{"compound": "hexagonal LiBaBi", "space_group": "P-62m", "method": "r²SCAN+rVV10", "volume per atom [Å³ per atom]": 33.4}
{"compound": "monoclinic Na2CuFe3O8", "space_group": "C2/m", "method": "r2SCAN", "enthalpy of formation [eV per atom]": -1.43}
{"compound": "rhombohedral Gd2Ru6Zn11", "space_group": "R-3m", "method": "r2SCAN", "volume per atom [Å³ per atom]": 15.7}
{"compound": "AsF3", "space_group": "P63", "method": "r²SCAN+D4", "volume per atom [Å³ per atom]": 17.0}
{"compound": "monoclinic LaHfTaO6", "space_group": "Cm", "method": "PBE", "net spin moment [Bohr magnetons per atom]": 0.00}
{"compound": "orthorhombic CaGa2Se4", "space_group": "Cccm", "method": "a fit to the RPA's screening (on r²SCAN's bands)", "range-separation parameter μ [Å⁻¹]": 1.21}
{"compound": "tetragonal BaHgAsF", "space_group": "P4/nmm", "method": "r2SCAN", "net spin moment [Bohr magnetons per atom]": 0.00}
{"compound": "trigonal TiVCS", "space_group": "P-3m1", "method": "r2SCAN", "ρ [g/cm^3]": 5.00, "formation energy with respect to competing phases [meV atom⁻¹]": 63, "cohesive energy per atom [eV per atom]": 6.11, "electronic density of states at the Fermi level N(E_F) [per eV per atom]": 0.49}
{"compound": "tetragonal Mo5Ge3", "space_group": "I4/mcm", "method": "r2SCAN", "modulus of rigidity [GPa]": 106, "modulus of elasticity [GPa]": 277}
{"compound": "hexagonal UReB3", "space_group": "P63/mmc", "method": "PBE", "net spin moment [Bohr magnetons per atom]": 0.00}
{"compound": "orthorhombic LaCoNi4", "space_group": "Cmmm", "method": "a learned potential, on a structure that the potential relaxed and DFT didn't", "MLIP-relaxed volume (no DFT relaxation) [Å³ per atom]": 14.20, "MLIP formation energy (MLIP-relaxed structure, no DFT relaxation) [eV per atom]": -0.206, "machine-learned force field energy above the hull of competing phases (MLFF-optimised geometry, not optimised by DFT) [meV atom⁻¹]": 32, "measured": "LaCoNi4 (CaCu5 type, P6/mmm): formation enthalpy -147.3 kJ/mol (298 K)"}
{"compound": "FeMo(SO4)3", "space_group": "R3", "method": "r2SCAN", "net spin moment [Bohr magnetons per atom]": 0.12}
{"compound": "orthorhombic MgB2C2", "space_group": "Pnnm", "method": "AFQMC on cohesion (against r²SCAN)", "AFQMC correction to the cohesive energy [eV per atom]": -0.17}
{"compound": "LuTiO3", "space_group": "Pnma", "method": "r2SCAN", "computed smallest valence-to-conduction band separation at the same k-point [eV]": 0.38}
{"compound": "tetragonal ordered Cs0.5Li0.5F", "space_group": "I-42d", "method": "HSE06", "computed smallest valence-to-conduction band separation at the same k-point [eV]": 8.74}
{"compound": "tetragonal CsZnSb", "space_group": "P4/nmm", "method": "r2SCAN", "computed E_g [eV]": 0.00}